Simulation summary

We ran hybrid DFT (HSE06) on a magnesium atom occupying an yttrium lattice site (MgY) in LuY3O6 (space group #5) (4c site (0.0, 0.28, 0.25)) and found that its (+/-) defect level above the top of the valence band is 0.82 eV and its (+/-) defect level below the bottom of the conduction band is 4.77 eV.

We ran DFT (r2SCAN) on the (10-1) facet of Ca2ZnAsN (space group #11) (As-terminated, with CaZn beneath) and found that its occupied surface-state level above the bulk VBM is 0.12 eV, its depth of empty surface states below the conduction band minimum is 0.43 eV and its tensile surface stress τ averaged over in-plane directions is -0.8 N/m.

When a native sulfur interstitial (S_i) in AcBi3S6 (space group #11) is calculated with r2SCAN+rVV10 with HSE06 band edges (remark: further charges may be stable), the (4+/3+) defect level above the top of the valence band is 0.26 eV, the (4+/3+) defect level below the bottom of the conduction band is 1.78 eV, the (3+/2+) defect level above the top of the valence band is 0.32 eV, the (3+/2+) defect level below the bottom of the conduction band is 1.72 eV, the (2+/0) defect level above the top of the valence band is 0.89 eV and the (2+/0) defect level below the bottom of the conduction band is 1.15 eV.

We ran r2SCAN with HSE06 band edges on Ge vacancy in LaGeBO5 (space group P31) and found that its (-/2-) defect level above the top of the valence band is 2.31 eV, its (-/2-) defect level below the bottom of the conduction band is 3.78 eV, its (2-/4-) defect level above the top of the valence band is 2.55 eV and its (2-/4-) defect level below the bottom of the conduction band is 3.54 eV.

When a pair made of a gallium atom occupying an aluminum lattice site and a native nitrogen interstitial (Ga_Al–N_i) in 2H-AlN is calculated with hybrid DFT (HSE06) (remark: shallow levels aren't counted), the highest stable charge state is 3 e and the lower limit of the stable charge-state range is -3 e.

When a phosphorus-on-gallium antisite defect (PGa) in CuAu-ordered In0.5Ga0.5P (space group #115) (at the defect's most favorable μ limit) is calculated with r2SCAN with HSE06 band edges, the ΔE_f(q = +2) with the Fermi energy at the VBM is 0.10 eV, the ΔE_f(q = +1) with the Fermi energy at the VBM is 0.92 eV, the ΔE_f(q = 0) with the Fermi energy at the VBM is 1.94 eV, the ΔE_f(q = -1) with the Fermi energy at the VBM is 3.62 eV and the ΔE_f(q = -2) with the Fermi energy at the VBM is 5.71 eV.

When Tb on Na's site in NaSmSe2 (space group R-3m) is calculated with hybrid DFT (HSE06) (remark: further charges may be stable; 4f levels left out), the (2+/+) defect level above the top of the valence band is 2.40 eV, the (2+/+) defect level below the bottom of the conduction band is 0.14 eV, the (+/0) defect level above the top of the valence band is 2.50 eV and the donor ionization energy (+/0) is 0.04 eV.

We ran r2SCAN with HSE06 band edges on a molybdenum atom occupying an antimony lattice site (MoSb) in BaSb2O6 (space group #162) and found that its (+/0) defect level above the top of the valence band is 3.05 eV and its donor ionization energy (+/0) is 1.78 eV.

When the (211) surface of GdNi4P2 (space group P42/mnm) (ending in Ni over NiP) is calculated with DFT (r2SCAN), the surface energy σ is 1.55 J m-2.

We ran hybrid DFT (HSE06) on the (001) facet of Pb2O3 (space group #14) (terminated by Pb (out of PbO), with O, O (out of PbO), Pb, O, O, Pb, PbO, O, O, PbO and Pb beneath, from the bulk band edges) and found that its VBM depth below vacuum is 5.90 eV.

We ran hybrid DFT (HSE06) on a lanthanum atom occupying a calcium lattice site (La_Ca) in Ca2V2O7 (space group #12) (remark: further charges may be stable) and found that its (+/0) defect level above the top of the valence band is 3.70 eV and its donor ionization energy (+/0) is 1.08 eV.

When the (001) facet of Na3GaB4O9 (space group #11) (GaO-terminated, with 2 O beneath, from the bulk band edges) is calculated with hybrid DFT (HSE06), the VBM depth below vacuum is 7.67 eV.